DFT results

reaction RuCp2* + O* → Ru(Cp)* + cyclo[CH(O)CHCHCHCH]* on Ru(0001)
functional: rev-vdW-DF2
remark: this method puts whole depositions too far uphill
energy of reaction with all species adsorbed separately: -0.83 eV

the reaction CCC* → C2* + C* on Mo(110)
functional: optB88-vdW//rev-vdW-DF2
remark: not checked against measurements
energy of reaction with all species adsorbed separately: -0.78 eV

the reaction OH* → H* + O* on Rh(111) precovered with 6.0 CH3C per nm², 1.01 nm² cell
functional: r²SCAN+rVV10//rev-vdW-DF2
remark: not checked against measurements; the slab's lower magnetic state isn't used
energy of reaction with all species adsorbed separately: -0.25 eV

amorphous SiO2 with 4.1 Si-CH3 per nm², etch step (*O)2Si(CH3)2 + HF(g) + NH3(g) → (*O)2SiF(CH3) + CH4(g) + NH3(g) (HF replacing CH3, with NH3 as the proton's relay), at the Si that starts bonded to O at 1.64, O at 1.65, C at 1.84 and C at 1.85 Å, whose 1.84 Å bond breaks, 1.45 nm² cell
functional: HSE06-D3(BJ)//r²SCAN+rVV10 with a CCSD(T) cluster correction
remark: not checked against measurements; may include the release of crowding strain; one patch of a glass that a learned potential made; one site of one small amorphous model
reaction energy from separated reactants to separated products: -1.94 eV
energy of the adsorbed products relative to the separated reactants: -2.35 eV

reaction Mo((CH3)3CN)2(HN(CH3)2)(NH2)* → Mo((CH3)3CN)2(NH2)* + HN(CH3)2* on Mo/N-terminated β-Mo2N(001)
functional: rev-vdW-DF2
remark: this method puts whole depositions too far uphill; the program warned about an electronic state
energy of reaction with all species adsorbed separately: -0.62 eV

SiF₃CH₃* fragmentation step giving CH₃* + SiF₃* on an Ir(111) slab
functional: r²SCAN+rVV10//rev-vdW-DF2
remark: not checked against measurements
energy of reaction with all species adsorbed separately: -0.91 eV

ligand-loss step Al(N(CH₃)₂)3Cl(ad) → Al(N(CH₃)₂)2Cl(ad) + N(CH₃)₂(ad) on the Al-terminated Al₃Ta(110) slab
functional: optB88-vdW//rev-vdW-DF2
remark: this method puts whole depositions too far uphill
energy of reaction with all species adsorbed separately: -0.92 eV